Calculated properties

* amorphous SiO2 structure of typical density obtained via bond-switching moves, one Ar atom: transition-state theory on PBE0-D3(BJ) on r2SCAN+rVV10 geometries (remark: the same calculation in r2SCAN+rVV10 missed its lab check on average over such films; the glass is a bond-switching model; uncertain by an order of magnitude or more; this model of silica is too open, and so too permeable) log₁₀[P/(mol m⁻¹ s⁻¹ Pa⁻¹)] for the dilute gas at 25 °C, 5-cell median -32.1, log₁₀[P/(mol m⁻¹ s⁻¹ Pa⁻¹)] for the dilute gas at 200 °C, 5-cell median -25.5, log₁₀[P/(mol m⁻¹ s⁻¹ Pa⁻¹)] for the dilute gas at 400 °C, 5-cell median -22.1, log₁₀[P/(mol m⁻¹ s⁻¹ Pa⁻¹)] for the dilute gas at 900 °C, 5-cell median -18.7
* Si44N62H26 supercell representing amorphous SiN:H with 20 at% H, one Kr atom, in one cell's bottleneck window, ringed by 7 silicon and 7 nitrogen atoms, centered 1.71 Å from the nearest atom of the unperturbed matrix, closest approach 2.42 Å between krypton and hydrogen: transition-state theory on r2SCAN+rVV10 (remark: not checked against measurements; the glass is a bond-switching model; bonds of the glass change; uncertain by an order of magnitude or more; a real film may be far more permeable) log10 permeability coefficient (mol m⁻¹ s⁻¹ Pa⁻¹) for that cell at 25 °C, dilute gas -86.4, log10 permeability coefficient (mol m⁻¹ s⁻¹ Pa⁻¹) for that cell at 200 °C, dilute gas -59.9, log10 permeability coefficient (mol m⁻¹ s⁻¹ Pa⁻¹) for that cell at 400 °C, dilute gas -46.4
* porous organosilicate glass (SiCOH) with two methyl groups to three Si (modelled as Si27C18O45H54), one N2 molecule, at one cell's bottleneck, centred 2.56 Å from the nearest atom of the undisturbed glass, closest contact N to H 2.81 Å: transition-state theory on r2SCAN+rVV10 (remark: not checked against measurements; the glass is a bond-switching model; may be far too high, as there is hardly a barrier; a lower path may be missing; the top is approximate, as no saddle converged; uncertain by an order of magnitude or more; a real film may be far more permeable) log10 permeability coefficient (mol m⁻¹ s⁻¹ Pa⁻¹) for that cell at 25 °C, dilute gas -12.1, log10 permeability coefficient (mol m⁻¹ s⁻¹ Pa⁻¹) for that cell at 200 °C, dilute gas -12.5, log10 permeability coefficient (mol m⁻¹ s⁻¹ Pa⁻¹) for that cell at 400 °C, dilute gas -12.6
* a-Si:H with 10 at.% H (H12Si108 model), one NH3 molecule: transition-state theory on PBE0-D3(BJ) on r2SCAN+rVV10 geometries (remark: not checked against measurements; a learned potential made the glass; may hold only below about 10^-5 Pa; for the intact gas, which may also react with the glass; uncertain by an order of magnitude or more; a real film may be far more permeable; in some cells the gas only turns or shifts at the saddle, or the barrier is only a lower bound for its path, or a lower path may be missing, or the top is approximate, as no saddle converged, or what the saddle joins is unconfirmed, or another electronic state may be lower) log₁₀[P/(mol m⁻¹ s⁻¹ Pa⁻¹)] for the dilute gas at 25 °C, 5-cell median -59.9
* organosilicate glass (SiCOH) with 25% of its bridges as Si-CH2-Si (Si32C16O48H32 model), one CO2 molecule, at one cell's bottleneck, in a ring of 8 Si, 2 C and 6 O atoms, centred 2.06 Å from the nearest atom of the undisturbed glass, closest contact C to H 2.25 Å: transition-state theory on r2SCAN+rVV10 (remark: not checked against measurements; the glass is a bond-switching model; may hold only below about 10^4 Pa; uncertain by an order of magnitude or more; a real film may be far more permeable) log10 permeability coefficient (mol m⁻¹ s⁻¹ Pa⁻¹) for that cell at 25 °C, dilute gas -25.6
* a-C:H with 36 at.% H (modeled as C96H54), one N2 molecule, one cell's permeation bottleneck, inside a ring of 25 C, center 1.52 Å from the nearest original glass atom position, tightest contact 2.10 Å from N to H: transition-state theory on r2SCAN+rVV10 (remark: not checked against measurements; the glass is a bond-switching model; for the intact gas, which may also react with the glass; uncertain by an order of magnitude or more; a real film may be far more permeable) log10 permeability coefficient (mol m⁻¹ s⁻¹ Pa⁻¹) for that cell at 25 °C, dilute gas -47.0, log10 permeability coefficient (mol m⁻¹ s⁻¹ Pa⁻¹) for that cell at 200 °C, dilute gas -35.3, log10 permeability coefficient (mol m⁻¹ s⁻¹ Pa⁻¹) for that cell at 400 °C, dilute gas -29.2
* glassy SiO_x at x = 1.75 (Si40O70 structural model), one Ar atom: transition-state theory on r2SCAN+rVV10 (remark: not checked against measurements; the glass is a bond-switching model; may hold only below about 10^5 Pa; uncertain by an order of magnitude or more; a real film may be far more permeable) log₁₀[P/(mol m⁻¹ s⁻¹ Pa⁻¹)] for the dilute gas at 25 °C, 5-cell median -33.8
* GeS2 with an amorphous structure, one He atom, at the migration bottleneck of one glass model, centred 2.71 Å from the nearest atom before gas insertion, tightest contact 2.75 Å from guest He to host S: transition-state theory on r2SCAN+rVV10 (remark: not checked against measurements; a learned potential made the glass; uncertain by an order of magnitude or more; a real film may be far more permeable) log10 permeability coefficient (mol m⁻¹ s⁻¹ Pa⁻¹) for that cell at 25 °C, dilute gas -15.8, log10 permeability coefficient (mol m⁻¹ s⁻¹ Pa⁻¹) for that cell at 200 °C, dilute gas -14.7, log10 permeability coefficient (mol m⁻¹ s⁻¹ Pa⁻¹) for that cell at 400 °C, dilute gas -14.2
* amorphous Al2SiO5, one H2O molecule: transition-state theory on r2SCAN+rVV10 (remark: not checked against measurements; a learned potential made the glass; for the intact gas, which may also react with the glass; uncertain by an order of magnitude or more; a real film may be far more permeable; in some cells a lower path may be missing, or one of the path's saddles is unconfirmed, so the barrier may be too low) log₁₀[P/(mol m⁻¹ s⁻¹ Pa⁻¹)] for the dilute gas at 200 °C, 5-cell median -25.7, log₁₀[P/(mol m⁻¹ s⁻¹ Pa⁻¹)] for the dilute gas at 400 °C, 5-cell median -22.9, log₁₀[P/(mol m⁻¹ s⁻¹ Pa⁻¹)] for the dilute gas at 900 °C, 5-cell median -20.0
* borophosphosilicate glass with three B and two P to 14 Si (modelled as Si28B6P4O75), one H2O molecule: transition-state theory on PBE0-D3(BJ) on r2SCAN+rVV10 geometries (remark: not checked against measurements; the glass is a bond-switching model; may hold only below about 10^2 Pa; uncertain by an order of magnitude or more; a real film may be far more permeable; in some cells a lower path may be missing) log₁₀[P/(mol m⁻¹ s⁻¹ Pa⁻¹)] for the dilute gas at 25 °C, 5-cell median -19.2
* amorphous Si-O-C network in which 9% of the atoms are C and none are H (model stoichiometry Si42C10O64), one NH3 molecule, at one supercell's bottleneck, ringed by 9 Si and 9 O atoms and centred 2.39 Å from the nearest atom of the empty host, with a closest H–O contact of 2.17 Å: transition-state theory on r2SCAN+rVV10 (remark: not checked against measurements; the glass is a bond-switching model; for the intact gas, which may also react with the glass; uncertain by an order of magnitude or more; a real film may be far more permeable) log10 permeability coefficient (mol m⁻¹ s⁻¹ Pa⁻¹) for that cell at 200 °C, dilute gas -16.1, log10 permeability coefficient (mol m⁻¹ s⁻¹ Pa⁻¹) for that cell at 400 °C, dilute gas -15.8, log10 permeability coefficient (mol m⁻¹ s⁻¹ Pa⁻¹) for that cell at 900 °C, dilute gas -15.4
* amorphous hydrogenated silicon carbonitride (a-SiCN:H) containing 21 at.% hydrogen (Si46N32C26H28 model), one CO2 molecule: transition-state theory on r2SCAN on r2SCAN+rVV10 geometries (remark: not checked against measurements; the glass is a bond-switching model; for the intact gas, which may also react with the glass; may be too low, as a cell with no path isn't counted; uncertain by an order of magnitude or more; a real film may be far more permeable; in some cells the gas reacts beyond the saddle) log₁₀[P/(mol m⁻¹ s⁻¹ Pa⁻¹)] for the dilute gas at 25 °C, 2-cell median -43.9, log₁₀[P/(mol m⁻¹ s⁻¹ Pa⁻¹)] for the dilute gas at 200 °C, 2-cell median -33.5, log₁₀[P/(mol m⁻¹ s⁻¹ Pa⁻¹)] for the dilute gas at 400 °C, 2-cell median -28.2